Relaxed structures from a DFT study of interstitial Li at the C core of the Frank partial of vacancy type in SiC (P63mc)

They can include metastable forms and reference structures, such as a clean host or a free molecule. Learned potentials proposed many of the starting structures, and made any amorphous part.

The defect in the dipole's cell (C360LiSi360, charge -1), relaxed in r2SCAN:
721
Lattice="15.9459 -19.0004 0.0069 16.0182 19.0004 0.1043 0 0 12.3107" pbc="T T T"
Si 21.264 -10.87 0.048
Si 15.995 -5.931 0.039
Si 12.592 -3.365 0.047
C 16.046 -4.063 0.06
C 21.26 -3.998 0.066
Si 17.812 -3.435 0.066
C 17.886 -1.566 0.084
C 12.767 -1.542 0.111
Si 11.08 -0.921 0.142
Si 16.154 -0.938 0.095
Si 21.359 -0.898 0.08
C 16.123 0.926 0.111
C 21.24 0.919 0.098
Li 7.12 1.26 0.054
Si 14.4 1.543 0.133
Si 19.529 1.543 0.096
C 8.969 2.824 0.112
C 14.288 3.404 0.112
C 19.486 3.419 0.09
Si 10.744 3.744 0.117
Si 21.256 3.966 0.085
Si 16.035 4.053 0.099
C 10.683 5.596 0.094
Si 7.112 5.758 0.068
C 16.008 5.928 0.088
Si 12.462 6.374 0.091
Si 17.775 6.567 0.082
C 7.127 7.657 0.063
C 12.469 8.25 0.08
Si 10.663 8.686 0.076
C 10.667 10.564 0.065
C 11.145 0.882 0.178
Si 9.392 1.005 0.279
C 8.063 -3.416 1.328
Si 8.006 -5.284 1.429
C 16.77 -16.747 1.517
C 13.235 -14.035 1.527
Si 15.025 -13.485 1.538
C 9.734 -11.105 1.52
Si 13.288 -10.826 1.54
C 13.276 -8.934 1.545
C 7.952 -8.399 1.492
Si 11.523 -8.163 1.527
C 11.539 -6.282 1.531
C 6.183 -5.68 1.475
Si 9.868 -3.067 1.538
C 2.636 -2.893 1.474
Si 4.464 -2.289 1.454
C 4.42 -0.334 1.523
Si 0.762 0.328 1.483
Si 2.634 2.894 1.526
C 18.608 -14.186 1.551
Si 20.384 -13.481 1.572
C 15.046 -11.567 1.551
C 20.397 -11.567 1.581
Si 18.603 -10.981 1.569
C 18.602 -9.088 1.576
C 23.929 -8.745 1.601
Si 16.834 -8.452 1.567
Si 22.124 -8.296 1.592
C 16.853 -6.566 1.579
C 22.125 -6.434 1.596
Si 18.62 -5.931 1.589
Si 13.357 -5.845 1.563
Si 23.872 -5.7 1.6
C 18.657 -4.063 1.603
C 13.422 -3.997 1.594
C 23.849 -3.887 1.603
Si 15.206 -3.424 1.604
Si 20.409 -3.397 1.606
Si 25.493 -2.952 1.604
C 29.113 -2.934 1.602
C 15.303 -1.561 1.638
C 20.496 -1.544 1.618
Si 24.224 -1.066 1.603
Si 18.744 -0.932 1.625
C 30.889 -0.305 1.598
C 25.291 0.467 1.592
Si 27.183 0.526 1.603
C 18.677 0.928 1.637
Si 22.194 1.48 1.64
Si 16.957 1.559 1.647
C 6.292 2.377 1.581
C 27.371 2.523 1.614
Si 29.179 3.025 1.619
C 22.095 3.349 1.623
C 16.89 3.437 1.638
Si 23.882 3.78 1.612
Si 18.646 4.048 1.629
C 8.022 5.22 1.616
C 23.934 5.64 1.613
C 13.367 5.835 1.632
C 18.639 5.929 1.621
Si 25.753 5.992 1.621
Si 9.777 6.1 1.63
Si 15.128 6.534 1.626
Si 20.421 6.494 1.617
C 9.799 7.979 1.616
Si 7.984 8.383 1.603
C 15.123 8.42 1.615
C 20.42 8.385 1.609
Si 23.995 8.707 1.609
Si 13.332 8.942 1.616
Si 18.661 9.073 1.61
C 13.321 10.841 1.606
C 18.649 10.978 1.601
Si 11.513 11.306 1.603
Si 22.209 11.404 1.596
Si 16.865 11.633 1.603
C 11.499 13.218 1.598
C 16.85 13.558 1.596
Si 13.219 14.093 1.598
Si 18.648 14.178 1.588
Si 14.968 16.756 1.591
C 10.053 -1.228 1.683
Si 13.585 -0.93 1.662
C 13.579 0.914 1.686
Si 11.852 1.492 1.735
Si 8.032 3.329 1.654
C 11.669 3.304 1.665
Si 13.41 3.984 1.65
C 8.857 -0.169 1.779
C 7.5 -0.714 1.855
Si 6.073 0.437 2.085
Si 7.234 -2.556 2.753
Si 8.857 -7.873 3.032
C 8.853 -5.977 2.999
Si 5.332 -4.942 3.009
C 5.376 -2.964 2.973
C 1.647 -0.321 3.03
Si 3.436 0.316 3.045
C 14.037 -16.691 3.053
Si 15.854 -16.093 3.061
C 15.91 -14.167 3.076
Si 17.7 -13.542 3.092
Si 12.38 -13.3 3.066
C 17.718 -11.626 3.104
C 12.389 -11.385 3.075
Si 15.941 -10.965 3.094
Si 21.262 -10.867 3.128
Si 10.639 -10.582 3.062
C 15.942 -9.071 3.101
C 21.257 -8.988 3.127
C 10.61 -8.689 3.062
Si 14.185 -8.37 3.09
Si 19.477 -8.424 3.119
Si 24.803 -8.032 3.142
C 14.209 -6.494 3.103
C 19.489 -6.542 3.128
C 24.806 -6.167 3.14
Si 15.995 -5.93 3.119
Si 21.245 -5.856 3.135
Si 10.68 -5.595 3.067
Si 26.523 -5.252 3.143
C 16.046 -4.062 3.141
C 21.261 -3.998 3.143
C 10.735 -3.729 3.097
Si 12.573 -3.353 3.132
Si 17.811 -3.435 3.145
Si 22.999 -3.303 3.142
C 26.495 -3.33 3.143
Si 28.158 -2.324 3.142
C 23.158 -1.419 3.144
C 28.075 -0.272 3.141
Si 29.945 0.353 3.143
Si 24.452 1.26 3.127
C 3.548 2.263 3.069
Si 5.339 3.017 3.114
C 24.709 3.099 3.149
C 5.353 4.934 3.113
Si 7.107 5.766 3.15
C 7.126 7.663 3.141
C 23.078 8.195 3.148
C 17.769 8.463 3.15
Si 21.325 8.945 3.146
C 10.666 10.563 3.142
C 21.31 10.842 3.137
C 15.978 10.981 3.143
Si 14.177 11.554 3.144
Si 19.548 11.587 3.138
C 14.15 13.492 3.138
C 19.544 13.517 3.127
Si 15.929 14.187 3.134
C 15.899 16.114 3.129
Si 17.711 16.75 3.119
C 17.884 -1.565 3.164
C 12.714 -1.525 3.2
Si 11.008 -0.9 3.238
Si 16.151 -0.937 3.177
Si 21.36 -0.898 3.158
C 16.119 0.928 3.191
C 21.241 0.919 3.176
Si 14.393 1.544 3.216
Si 19.531 1.544 3.174
C 8.956 2.837 3.19
Si 26.538 3.316 3.154
C 14.287 3.404 3.19
C 19.487 3.419 3.167
Si 10.722 3.735 3.198
Si 21.257 3.966 3.162
Si 16.033 4.053 3.177
C 26.606 5.248 3.161
C 10.679 5.593 3.172
C 21.277 5.84 3.156
C 16.007 5.928 3.165
Si 23.077 6.313 3.152
Si 12.457 6.372 3.169
Si 17.775 6.567 3.159
C 12.468 8.249 3.157
Si 10.662 8.686 3.154
Si 15.995 9.076 3.152
C 11.013 0.894 3.269
Si 9.188 0.975 3.349
C 8.012 -3.318 4.41
Si 6.047 0.456 4.426
Si 7.984 -5.237 4.506
C 2.623 -2.899 4.546
Si 4.441 -2.284 4.531
C 16.76 -16.746 4.601
C 18.604 -14.18 4.634
C 13.235 -14.035 4.605
Si 15.025 -13.485 4.617
C 15.046 -11.566 4.629
C 9.733 -11.104 4.598
Si 18.602 -10.979 4.65
Si 13.287 -10.825 4.618
C 13.274 -8.933 4.623
Si 16.834 -8.451 4.645
C 7.949 -8.397 4.571
Si 11.522 -8.159 4.605
C 11.535 -6.276 4.61
Si 13.354 -5.841 4.64
C 6.176 -5.673 4.551
Si 9.831 -3.031 4.628
C 4.324 -0.337 4.58
Si 0.734 0.328 4.578
Si 2.625 2.901 4.612
Si 20.38 -13.473 4.662
C 20.396 -11.561 4.665
C 18.601 -9.086 4.654
C 23.929 -8.744 4.679
Si 22.124 -8.295 4.67
C 16.854 -6.566 4.656
C 22.125 -6.434 4.674
Si 18.621 -5.931 4.667
Si 23.872 -5.7 4.678
C 18.658 -4.063 4.681
C 13.415 -3.991 4.671
C 23.85 -3.887 4.681
Si 15.2 -3.421 4.681
Si 20.41 -3.397 4.684
Si 25.493 -2.952 4.682
C 29.11 -2.936 4.681
C 15.287 -1.557 4.713
C 20.497 -1.544 4.696
Si 24.224 -1.067 4.681
Si 13.564 -0.924 4.737
Si 18.745 -0.932 4.701
C 30.872 -0.307 4.686
C 25.291 0.467 4.671
Si 27.183 0.526 4.682
C 18.678 0.928 4.713
Si 22.196 1.481 4.718
Si 16.957 1.56 4.723
C 6.265 2.417 4.657
C 27.371 2.522 4.692
Si 29.178 3.025 4.699
Si 8.007 3.317 4.716
C 11.665 3.306 4.738
C 22.095 3.349 4.701
C 16.89 3.438 4.715
Si 23.883 3.78 4.69
Si 13.405 3.983 4.726
Si 18.646 4.049 4.706
C 8.018 5.221 4.694
C 23.935 5.64 4.691
C 13.366 5.834 4.709
C 18.639 5.929 4.698
Si 25.753 5.992 4.699
Si 9.772 6.099 4.707
Si 15.126 6.533 4.703
Si 20.421 6.495 4.694
C 9.798 7.979 4.694
Si 7.984 8.384 4.682
C 15.123 8.42 4.693
C 20.419 8.385 4.686
Si 23.995 8.708 4.687
Si 13.331 8.942 4.694
Si 18.661 9.073 4.686
C 13.321 10.84 4.684
C 18.647 10.977 4.677
Si 11.513 11.306 4.681
Si 22.209 11.408 4.673
Si 16.863 11.632 4.68
C 11.498 13.217 4.676
C 16.846 13.555 4.673
Si 13.217 14.092 4.676
Si 18.641 14.175 4.664
Si 14.961 16.754 4.672
C 9.95 -1.193 4.799
C 13.548 0.919 4.754
Si 11.806 1.489 4.8
C 8.73 -0.082 4.978
C 7.255 -0.547 5.469
Si 7.171 -2.498 5.893
C 14.035 -16.691 6.134
Si 15.852 -16.092 6.143
Si 12.379 -13.3 6.144
Si 10.637 -10.579 6.139
C 10.606 -8.684 6.138
Si 8.853 -7.862 6.105
C 8.844 -5.957 6.069
Si 10.674 -5.585 6.141
Si 5.32 -4.948 6.085
C 5.346 -2.991 6.051
C 1.658 -0.319 6.114
Si 3.462 0.32 6.108
C 3.546 2.261 6.147
C 15.908 -14.166 6.157
Si 17.698 -13.541 6.173
C 17.717 -11.626 6.185
C 12.388 -11.384 6.153
Si 15.941 -10.964 6.172
Si 21.263 -10.868 6.21
C 15.942 -9.071 6.179
C 21.257 -8.988 6.207
Si 14.185 -8.369 6.166
Si 19.478 -8.424 6.197
Si 24.803 -8.032 6.22
C 14.21 -6.493 6.177
C 19.49 -6.543 6.205
C 24.805 -6.167 6.218
Si 15.995 -5.93 6.195
Si 21.245 -5.856 6.213
Si 26.523 -5.252 6.221
C 16.046 -4.062 6.215
C 21.262 -3.998 6.221
C 10.722 -3.716 6.17
Si 17.811 -3.434 6.22
Si 12.564 -3.346 6.207
Si 23 -3.303 6.22
C 26.494 -3.33 6.221
Si 28.157 -2.325 6.221
C 17.882 -1.564 6.238
C 23.159 -1.419 6.222
Si 16.149 -0.935 6.247
Si 21.361 -0.897 6.234
C 28.071 -0.273 6.223
Si 29.94 0.353 6.228
Si 24.452 1.26 6.205
Si 5.346 2.99 6.181
C 24.708 3.099 6.227
Si 26.538 3.316 6.233
C 19.487 3.42 6.244
Si 21.257 3.966 6.24
C 5.354 4.923 6.198
C 26.606 5.248 6.239
C 10.682 5.597 6.248
Si 7.106 5.761 6.227
C 21.276 5.84 6.233
C 16.007 5.929 6.242
Si 23.077 6.313 6.229
Si 12.457 6.373 6.246
Si 17.775 6.567 6.236
C 7.126 7.661 6.22
C 23.077 8.195 6.225
C 12.469 8.25 6.235
C 17.769 8.462 6.227
Si 10.662 8.685 6.231
Si 21.325 8.946 6.223
Si 15.995 9.076 6.229
C 10.666 10.563 6.22
C 21.309 10.844 6.213
C 15.977 10.98 6.221
Si 14.177 11.554 6.221
Si 19.544 11.584 6.215
C 14.15 13.492 6.215
C 19.536 13.51 6.203
Si 15.929 14.186 6.212
C 15.899 16.114 6.208
Si 17.713 16.753 6.199
C 12.695 -1.518 6.275
Si 10.982 -0.887 6.319
C 16.114 0.929 6.261
C 21.242 0.919 6.252
Si 14.385 1.546 6.282
Si 19.532 1.544 6.25
C 8.968 2.856 6.258
C 14.287 3.406 6.264
Si 10.725 3.74 6.27
Si 16.033 4.054 6.252
C 11.02 0.904 6.365
Si 9.202 1.008 6.446
Si 6.283 0.273 7.367
C 8.005 -3.32 7.498
C 7.949 -8.397 7.644
C 6.174 -5.676 7.627
Si 7.981 -5.235 7.586
C 2.63 -2.899 7.626
Si 4.455 -2.304 7.597
C 4.455 -0.344 7.572
C 16.766 -16.746 7.681
C 18.606 -14.185 7.713
C 13.234 -14.035 7.684
Si 15.024 -13.484 7.695
Si 20.386 -13.486 7.738
C 15.045 -11.566 7.707
C 20.397 -11.568 7.746
C 9.733 -11.104 7.675
Si 18.604 -10.982 7.728
Si 13.286 -10.825 7.695
C 18.603 -9.088 7.732
C 13.274 -8.933 7.699
Si 16.835 -8.452 7.722
Si 22.124 -8.295 7.748
Si 11.522 -8.158 7.679
C 16.855 -6.567 7.732
C 11.535 -6.276 7.68
Si 18.621 -5.931 7.744
Si 13.355 -5.841 7.713
C 13.417 -3.992 7.739
Si 9.829 -3.031 7.71
Si 0.75 0.327 7.656
C 25.29 0.467 7.75
C 6.321 2.314 7.674
Si 2.633 2.895 7.684
Si 18.643 14.172 7.743
C 23.929 -8.745 7.758
C 22.125 -6.433 7.752
Si 23.873 -5.699 7.757
C 18.658 -4.063 7.757
C 23.85 -3.887 7.759
Si 15.202 -3.422 7.754
Si 20.41 -3.396 7.761
Si 25.493 -2.952 7.761
C 29.112 -2.935 7.76
C 15.293 -1.557 7.783
C 20.497 -1.544 7.772
Si 24.224 -1.067 7.759
Si 13.572 -0.923 7.803
Si 18.746 -0.932 7.776
C 30.881 -0.306 7.767
Si 27.182 0.526 7.762
C 13.566 0.92 7.828
C 18.678 0.928 7.787
Si 22.194 1.481 7.796
Si 16.958 1.56 7.795
C 27.37 2.522 7.771
Si 29.177 3.026 7.778
Si 8.025 3.309 7.776
C 11.673 3.312 7.813
C 22.095 3.349 7.779
C 16.89 3.439 7.791
Si 23.882 3.78 7.767
Si 13.41 3.987 7.801
Si 18.646 4.049 7.783
C 8.023 5.216 7.771
C 23.934 5.639 7.768
C 13.368 5.837 7.786
C 18.639 5.93 7.776
Si 25.753 5.992 7.776
Si 9.775 6.098 7.782
Si 15.128 6.535 7.78
Si 20.421 6.495 7.771
C 9.799 7.979 7.772
Si 7.985 8.382 7.759
C 15.124 8.421 7.771
C 20.419 8.385 7.763
Si 23.995 8.708 7.762
Si 13.332 8.943 7.771
Si 18.66 9.072 7.764
C 13.322 10.841 7.762
C 18.646 10.975 7.756
Si 11.513 11.306 7.759
Si 22.209 11.406 7.75
Si 16.863 11.631 7.758
C 11.499 13.218 7.754
C 16.847 13.555 7.751
Si 13.218 14.093 7.754
Si 14.966 16.756 7.751
C 9.959 -1.196 7.896
Si 11.832 1.497 7.871
C 8.758 -0.104 8.121
C 7.296 -0.589 8.639
Si 7.198 -2.543 9.015
C 8.851 -5.971 9.141
C 5.357 -3.003 9.133
Si 3.545 0.312 9.148
C 14.037 -16.69 9.212
Si 15.856 -16.093 9.219
C 15.909 -14.167 9.234
Si 17.699 -13.544 9.248
Si 12.378 -13.3 9.222
C 12.388 -11.384 9.23
Si 15.941 -10.965 9.249
Si 10.638 -10.581 9.216
C 10.609 -8.688 9.213
Si 14.186 -8.37 9.243
Si 8.856 -7.869 9.18
Si 10.679 -5.595 9.214
Si 5.324 -4.956 9.165
C 10.738 -3.731 9.239
C 1.714 -0.321 9.174
C 3.575 2.245 9.214
Si 5.383 2.922 9.229
C 17.717 -11.628 9.261
Si 21.265 -10.87 9.285
C 15.943 -9.072 9.256
C 21.258 -8.989 9.284
Si 19.479 -8.425 9.275
Si 24.804 -8.032 9.297
C 14.211 -6.494 9.251
C 19.49 -6.543 9.283
C 24.806 -6.167 9.296
Si 15.996 -5.931 9.27
Si 21.245 -5.856 9.29
Si 26.524 -5.251 9.299
C 16.048 -4.063 9.289
C 21.261 -3.998 9.299
Si 12.577 -3.353 9.279
Si 17.812 -3.435 9.296
Si 22.999 -3.303 9.298
C 26.496 -3.329 9.299
Si 28.159 -2.323 9.299
C 17.887 -1.566 9.313
C 12.729 -1.526 9.345
C 23.157 -1.419 9.3
Si 16.156 -0.937 9.32
Si 21.359 -0.898 9.312
C 28.076 -0.272 9.301
Si 29.948 0.353 9.306
C 16.126 0.928 9.335
C 21.24 0.919 9.33
Si 24.451 1.26 9.283
Si 19.529 1.543 9.328
C 8.986 2.856 9.335
C 24.708 3.099 9.304
Si 26.537 3.316 9.31
C 14.29 3.406 9.341
C 19.486 3.419 9.322
Si 10.74 3.746 9.345
Si 21.256 3.966 9.317
Si 16.035 4.055 9.33
C 5.375 4.881 9.262
C 26.605 5.248 9.316
C 10.686 5.6 9.326
Si 7.111 5.754 9.299
C 21.276 5.84 9.311
C 16.009 5.929 9.32
Si 23.077 6.313 9.306
Si 12.461 6.376 9.323
Si 17.776 6.567 9.314
C 7.127 7.656 9.298
C 23.077 8.194 9.301
C 12.47 8.252 9.313
C 17.77 8.463 9.306
Si 10.663 8.686 9.309
Si 21.325 8.945 9.301
Si 15.996 9.077 9.307
C 10.667 10.564 9.298
C 21.309 10.842 9.291
C 15.978 10.981 9.299
Si 14.178 11.555 9.299
Si 19.545 11.582 9.293
C 14.153 13.494 9.294
C 19.537 13.507 9.282
Si 15.933 14.188 9.29
C 15.909 16.117 9.286
Si 17.728 16.751 9.276
Si 11.03 -0.893 9.385
C 11.067 0.902 9.436
Si 14.404 1.546 9.353
Si 9.267 1.021 9.531
Si 6.33 0.153 10.405
C 8.041 -3.373 10.585
C 7.951 -8.401 10.721
C 6.181 -5.68 10.708
Si 7.997 -5.261 10.665
C 2.639 -2.901 10.706
Si 4.47 -2.32 10.679
C 4.499 -0.367 10.652
Si 0.785 0.327 10.724
C 16.777 -16.748 10.752
C 18.611 -14.191 10.784
C 13.234 -14.035 10.761
Si 15.024 -13.484 10.772
Si 20.392 -13.498 10.8
C 15.045 -11.567 10.784
C 20.401 -11.577 10.815
C 9.734 -11.105 10.752
Si 18.605 -10.985 10.803
Si 13.287 -10.826 10.772
C 18.604 -9.09 10.809
C 13.276 -8.934 10.777
C 23.93 -8.746 10.835
Si 16.835 -8.453 10.8
Si 22.124 -8.295 10.825
Si 11.524 -8.163 10.756
C 16.854 -6.567 10.81
C 22.125 -6.434 10.829
C 11.54 -6.283 10.756
Si 18.621 -5.931 10.822
Si 13.358 -5.846 10.789
Si 23.872 -5.699 10.834
C 18.657 -4.063 10.835
C 13.425 -3.998 10.815
C 23.849 -3.886 10.837
Si 15.209 -3.424 10.83
Si 20.409 -3.397 10.839
Si 9.86 -3.062 10.781
Si 25.493 -2.952 10.838
C 29.116 -2.933 10.837
Si 24.223 -1.066 10.837
C 30.901 -0.304 10.838
C 25.29 0.467 10.827
Si 27.183 0.526 10.838
C 6.341 2.308 10.771
C 27.37 2.523 10.848
Si 2.643 2.888 10.751
Si 8.043 3.327 10.843
Si 23.881 3.78 10.845
C 23.934 5.64 10.846
Si 20.421 6.494 10.849
Si 7.985 8.381 10.836
C 15.124 8.422 10.849
C 20.42 8.385 10.841
Si 23.995 8.706 10.84
Si 13.333 8.943 10.849
Si 18.661 9.072 10.843
C 13.322 10.841 10.84
C 18.648 10.976 10.835
Si 11.514 11.307 10.836
Si 22.21 11.404 10.829
Si 16.864 11.632 10.836
C 11.5 13.218 10.832
C 16.85 13.556 10.829
Si 13.22 14.094 10.832
Si 18.647 14.172 10.822
Si 14.973 16.758 10.827
C 15.31 -1.562 10.86
C 20.496 -1.544 10.85
Si 13.595 -0.928 10.877
Si 18.744 -0.932 10.855
C 13.598 0.916 10.901
C 18.677 0.927 10.868
Si 11.88 1.502 10.933
Si 22.193 1.48 10.873
Si 16.957 1.559 10.876
Si 29.178 3.026 10.854
C 11.678 3.312 10.893
C 22.094 3.349 10.856
C 16.889 3.437 10.87
Si 13.416 3.989 10.881
Si 18.645 4.048 10.862
C 8.028 5.219 10.851
C 13.37 5.838 10.864
C 18.639 5.929 10.854
Si 25.753 5.992 10.854
Si 9.78 6.101 10.86
Si 15.13 6.536 10.858
C 9.799 7.98 10.85
C 10.049 -1.23 10.95
C 8.847 -0.2 11.148
C 7.502 -0.73 11.517
Si 7.245 -2.539 12.084
C 8.861 -5.99 12.22
Si 5.335 -4.944 12.246
C 5.381 -2.977 12.219
C 14.04 -16.69 12.285
Si 15.858 -16.093 12.291
C 15.911 -14.167 12.308
Si 17.701 -13.545 12.322
Si 12.379 -13.3 12.299
C 17.718 -11.629 12.336
C 12.39 -11.385 12.308
Si 15.942 -10.965 12.326
Si 10.64 -10.583 12.294
C 15.943 -9.072 12.334
C 10.613 -8.692 12.292
Si 14.186 -8.371 12.321
Si 8.86 -7.879 12.258
C 14.21 -6.494 12.332
Si 10.687 -5.606 12.294
C 10.755 -3.745 12.318
C 1.734 -0.317 12.253
Si 3.582 0.32 12.251
C 3.571 2.253 12.292
Si 5.339 2.968 12.318
C 5.368 4.899 12.34
C 21.258 -8.99 12.359
Si 19.478 -8.425 12.352
Si 24.803 -8.032 12.374
C 19.489 -6.543 12.36
C 24.806 -6.167 12.373
Si 21.245 -5.856 12.368
Si 26.524 -5.251 12.376
Si 22.999 -3.303 12.375
C 26.496 -3.329 12.376
Si 28.16 -2.323 12.375
C 23.157 -1.419 12.377
C 28.077 -0.271 12.374
Si 29.951 0.354 12.376
Si 24.451 1.261 12.36
C 24.708 3.1 12.382
Si 26.538 3.316 12.387
C 26.606 5.248 12.394
C 21.276 5.84 12.389
Si 23.077 6.313 12.385
C 23.078 8.195 12.38
C 17.77 8.463 12.384
Si 21.326 8.944 12.379
Si 15.996 9.077 12.385
C 21.31 10.841 12.37
C 15.979 10.981 12.377
Si 14.179 11.555 12.377
Si 19.549 11.586 12.371
C 14.154 13.495 12.371
C 19.545 13.514 12.361
Si 15.934 14.19 12.368
C 15.911 16.12 12.363
Si 17.734 16.754 12.353
